Simulation summary

r2SCAN+rVV10 on rev-vdW-DF2 geometries predicts that an ordered monolayer of the sulfonic acid C18H38O3S (R-SO3H → RSO3* + H*, R = octadecyl, H* on a surface anion) on bare rutile TiO2(110) (remark: not checked against measurements; sensitive to the slab's thickness; a small difference, which magnifies errors; at one density or more, not every molecule is bonded to the surface; at one density or more, protons moved, so the layer isn't quite the equation's product) has a reaction energy per added molecule (on going from 3.49 to 5.23 per nm², negative if favourable) of -2.4 eV. rev-vdW-DF2 gives an ordered monolayer of the carboxylic acid C12H25NO2 (R-COOH → RCOO* + H*, R = 11-aminoundecyl, H* on a surface anion) on bare AlN(10-10) surface (remark: not checked against measurements; a small difference, which magnifies errors) a reaction energy per added molecule (on going from 2.59 to 3.24 per nm², negative if favourable) of -5.6 eV and a reaction energy per added molecule (on going from 3.24 to 4.32 per nm², negative if favourable) of -3.1 eV. rev-vdW-DF2 predicts that an ordered monolayer of the phosphonic acid C4H11O3P (R-PO(OH)2 → RPO3H* + ½ H2, R = butyl) on bare Pt(111) (remark: not checked against measurements; a small difference, which magnifies errors) has a reaction energy per added molecule (on going from 3.75 to 4.28 per nm², negative if favourable) of -0.8 eV. r2SCAN+rVV10 on rev-vdW-DF2 geometries predicts that an ordered monolayer of the phosphonic acid C4H11O3P (R-PO(OH)2 → RPO3* + H2, R = butyl) on bare RuAl(110) surface (remark: not checked against measurements; r2SCAN+rVV10's magnetism here may be an artefact; a small difference, which magnifies errors; at one density or more, the molecules pull a cation off the surface, and may etch it) has a reaction energy per added molecule (on going from 3.19 to 3.99 per nm², negative if favourable) of 0.8 eV. BEEF-vdW on rev-vdW-DF2 geometries gives an ordered monolayer of the carboxylic acid C11H5F17O2 (R-COOH → RCOO* + ½ H2, R = 1H,1H,2H,2H-perfluorodecyl) on pristine (111) facet of Pd (remark: not checked against measurements; r2SCAN+rVV10's magnetism here may be an artefact; a small difference, which magnifies errors) a reaction energy per added molecule (on going from 3.05 to 3.81 per nm², negative if favourable) of -0.2 eV. BEEF-vdW on rev-vdW-DF2 geometries gives an ordered monolayer of the alkyne C20H38 (R-C≡CH → RCC* + ½ H2, R = octadecyl) on pristine (111) facet of Al (remark: not checked against measurements; a thicker slab binds a little more weakly; a small difference, which magnifies errors) a reaction energy per added molecule (on going from 3.63 to 4.15 per nm², negative if favourable) of -1.4 eV and a reaction energy per added molecule (on going from 4.15 to 4.84 per nm², negative if favourable) of 0.4 eV. r2SCAN+rVV10 on rev-vdW-DF2 geometries gives an ordered monolayer of the sulfonic acid C6H6O3S (R-SO3H → RSO3* + H*, R = phenyl, H* on a surface anion) on bare rutile SnO2(110) (remark: not checked against measurements; sensitive to the slab's thickness; a small difference, which magnifies errors) a reaction energy per added molecule (on going from 2.33 to 3.11 per nm², negative if favourable) of -2.2 eV. optB88-vdW on rev-vdW-DF2 geometries predicts that an ordered monolayer of the phosphonic acid C6H7O3P (R-PO(OH)2 → RPO3H* + H*, R = phenyl, H* on a surface anion) on bare GaN(10-10) surface (remark: not checked against measurements; a small difference, which magnifies errors; at one density or more, protons moved, so the layer isn't quite the equation's product) has a reaction energy per added molecule (on going from 2.43 to 3.04 per nm², negative if favourable) of -6.2 eV and a reaction energy per added molecule (on going from 3.04 to 4.06 per nm², negative if favourable) of -2.4 eV. optB88-vdW on rev-vdW-DF2 geometries predicts that an ordered monolayer of the thiol C6H5F9S (R-SH → RS* + ½ H2, R = 1H,1H,2H,2H-perfluorohexyl) on bare TiN(100) (remark: not checked against measurements; a small difference, which magnifies errors) has a reaction energy per added molecule (on going from 2.80 to 3.20 per nm², negative if favourable) of -2.0 eV and a reaction energy per added molecule (on going from 3.20 to 3.74 per nm², negative if favourable) of -1.7 eV. BEEF-vdW on rev-vdW-DF2 geometries gives an ordered monolayer of the carboxylic acid C13H10O2 (R-COOH → RCOO* + ½ H2, R = biphenyl-4-yl) on pristine (111) facet of Ag (remark: not checked against measurements; a small difference, which magnifies errors) a reaction energy per added molecule (on going from 3.47 to 3.97 per nm², negative if favourable) of -1.3 eV and a reaction energy per added molecule (on going from 3.97 to 4.63 per nm², negative if favourable) of -1.1 eV.